With DFT (PBE), we obtain for K2PbNiAs2 (Cmce) a net moment of 0.00 μB per atom. With PBE+U, we obtain for K3Gd3AlAs4 (P63mc) a net moment of 2.18 μB per atom.